Calculated properties

When the gas-phase ligand exchange Cu(P(CH3)3)Cp + AlH3 → CuH(P(CH3)3) + AlH2Cp is calculated with PBE0-D3(BJ) on a saddle from the learned potential OrbMol-v2 (remark: not checked against measurements; DFT didn't confirm this saddle), the saddle-point electronic energy relative to the reactant asymptote on the singlet PES (step 1 of 2) is -70.7 kJ/mol.
When the gas-phase ligand exchange WH2Cp2 + AlH3 → WH3Cp + AlH2Cp is calculated with PW6B95-D3(BJ) on a saddle from the learned potential OrbMol-v2 (remark: not checked against measurements; DFT didn't confirm this saddle; strong spin-orbit coupling is left out), the saddle-point electronic energy relative to the reactant asymptote on the singlet PES (step 2 of 2) is 28.2 kJ/mol.
When the ligand-exchange pathway from MoOF4 + BH3 to MoH(O)F3 + BH2F in the gas phase is calculated with PW6B95-D3(BJ) on a saddle from the learned potential OrbMol-v2 (remark: not checked against measurements; DFT didn't confirm this saddle), the saddle-point electronic energy relative to the reactant asymptote on the singlet PES (step 2 of 2) is -58.6 kJ/mol.
When the oxidative addition PtCl2(CO)2(g) + CH3CH2I(g) → Pt(C2H5)Cl2I(CO)2(g) is calculated with PBE0-D3(BJ) on a saddle from the learned potential OrbMol-v2 (remark: not checked against measurements; DFT didn't confirm this saddle; backside and radical paths weren't searched), the electronic energy of the singlet transition state relative to the separated reactants is 206.1 kJ/mol.
We ran PBE0-D3(BJ) on a saddle from the learned potential OrbMol-v2 on the gas-phase ligand exchange TiI4 + Al(CH3)3 → Ti(CH3)I3 + Al(CH3)2I (remark: not checked against measurements; DFT didn't confirm this saddle) and found that its saddle-point electronic energy relative to the reactant asymptote on the singlet PES (step 2 of 2) is -41.1 kJ/mol.
We ran PBE0-D3(BJ) on a saddle from the learned potential OrbMol-v2 on the oxidative addition W(CO)5(g) + SiH4(g) → WH(SiH3)(CO)5(g) (remark: not checked against measurements; DFT didn't confirm this saddle) and found that its saddle-point electronic energy relative to the reactant asymptote on the singlet PES (step 2 of 2) is -97.2 kJ/mol.
When the ligand-exchange pathway from RuOF4 + BH3 to RuH(O)F3 + BH2F in the gas phase is calculated with r²SCAN-D4 on a saddle from the learned potential OrbMol-v2 (remark: not checked against measurements; DFT didn't confirm this saddle), the electronic energy of the singlet transition state relative to the separated reactants is -29.0 kJ/mol.
We ran PW6B95-D3(BJ) on a saddle from the learned potential OrbMol-v2 on the gas-phase abstraction reaction of H atoms with PtF6 to give PtF5 and HF (remark: not checked against measurements; DFT didn't confirm this saddle; strong spin-orbit coupling is left out) and found that its electronic energy of the doublet transition state relative to the separated reactants is -10.1 kJ/mol.
When the reaction of Ir(CH2CHCH2)(CO)3 with SiH4 to form Ir(SiH3)(CO)3 and CH3CHCH2 in the gas phase is calculated with PBE0-D3(BJ) on a saddle from the learned potential OrbMol-v2 (remark: not checked against measurements; DFT didn't confirm this saddle), the saddle-point electronic energy relative to the reactant asymptote on the singlet PES (step 1 of 2) is 38.7 kJ/mol.
When the ligand-exchange pathway from MoI4 + Al(CH3)3 to Mo(CH3)I3 + Al(CH3)2I in the gas phase is calculated with r²SCAN-D4 on a saddle from the learned potential OrbMol-v2 (remark: not checked against measurements; DFT didn't confirm this saddle), the transition-state electronic energy relative to the separated reactants (triplet path) is -25.5 kJ/mol.
We ran PW6B95-D3(BJ) on a saddle from the learned potential OrbMol-v2 on the gas-phase abstraction reaction of H atoms with RuOF4 to give RuOF3 and HF (remark: not checked against measurements; DFT didn't confirm this saddle) and found that its electronic energy of the doublet transition state relative to the separated reactants is 27.5 kJ/mol.
We ran PBE0-D3(BJ) on a saddle from the learned potential OrbMol-v2 on the protonolysis reaction TiCl4(g) + HCOOH(g) → Ti(HCOO)Cl3(g) + HCl(g) (remark: not checked against measurements; DFT didn't confirm this saddle) and found that its electronic energy of the singlet transition state relative to the separated reactants is 15.2 kJ/mol.